First-principles data

* hydroxyl-terminated wurtzite ZnO(0001) with bridging OH at a surface density of 5.6 nm⁻², surface Zn atom (bonded to H and 3 O; 1.0 Å below the adsorbate-free surface's top heavy atom) beside reacted SiH4 (split into SiH3 (on O) and H (on Zn)), coverage 0.92 per nm²: HSE06 ΔSCF on r2SCAN+rVV10 geometries (remark: its lab check passed, but had no case like this; the slab has an unscreened polarization field; the slab's own field lowers the top's lines by roughly 0.2 eV against the substrate's; other products may be lower) Zn 2p3/2 BE shift from the substrate signal -0.13 eV
* bare Ge(100), with buckled dimers (p(2×2)), Zn atom (bonded to 2 Ge of the surface) of the adsorbed product of the step ZnEt* → Zn* + Et* (earlier: ZnEt2 dissociates at its bond to Et), coverage 0.78 per nm²: HSE06 ΔSCF on r2SCAN+rVV10 geometries (remark: not checked against measurements; the product may have lower forms) Zn 2p3/2 binding energy shift with respect to the Zn atom bonded to 2 C in ZnEt2 vapour -1.32 eV
* zinc-blende ZnS(110) with a monolayer of H2S (one per top-layer Zn) that is one-third dissociated to SH and H, Zn atom (in C2H5Zn; bonded to C, and to 3 S of the surface) of the adsorbed product of the step S-H* + ZnEt2 → S-ZnEt* + C2H6, coverage 0.82 per nm²: r2SCAN ΔSCF on r2SCAN+rVV10 geometries (remark: its lab check passed, but had no case like this; the surface is metastable, as it has a lower form; the product may have lower forms) Zn 2p3/2 BE shift from the substrate signal -0.67 eV, Zn 2p3/2 CLS in the initial-state approximation, relative to the substrate peak -0.96 eV, final-state contribution to the Zn 2p3/2 core-level shift relative to the substrate peak 0.29 eV
* α-cristobalite SiO2(101) surface with 4.9 single silanol groups per nm², Zn atom (in C6H18SbSi2Zn; bonded to Sb, and to O of the surface) of the adsorbed product of the step O-ZnCl* + Sb(SiMe3)3 → O-Zn(Sb(SiMe3)2)* + SiMe3Cl (earlier: ZnCl2 binds at O-H and loses Cl as HCl), coverage 0.61 per nm²: PBEsol ΔSCF on r2SCAN+rVV10 geometries (remark: not checked against measurements; the product may have lower forms; less sure, as electrons probably drifted into a level that the hole pulls down) Zn 2p3/2 BE shift from Zn with 2 bonded Cl neighbors in ZnCl2 vapor -2.89 eV
* chlorinated α-Al2O3(0001) surface holding 5.1 bridging OH and 5.1 terminal Cl per nm², Zn atom (in C2H5Zn; bonded to C, and to 2 O of the surface) of the adsorbed product of the step O-H* + ZnEt2 → O-ZnEt* + C2H6, coverage 0.73 per nm²: PBEsol ΔSCF on r2SCAN+rVV10 geometries (remark: not checked against measurements; the product may have lower forms) Zn 2p3/2 binding energy shift with respect to the Zn atom bonded to 2 C in ZnEt2 vapour 0.29 eV
* hydroxyl-covered β-Ga2O3(010) slab with 5.8 terminal and 5.8 bridging OH per nm² of surface, Zn atom (bonded to 4 O of the surface) of the adsorbed product of the step O-H* + O-ZnEt* → (O)2Zn* + C2H6 (earlier: ZnEt2 binds at O-H and loses Et as C2H6), coverage 0.73 per nm²: PBEsol ΔSCF on r2SCAN+rVV10 geometries (remark: not checked against measurements; the product may have lower forms) Zn 2p3/2 binding energy shift with respect to the Zn atom bonded to 2 C in ZnEt2 vapour -1.47 eV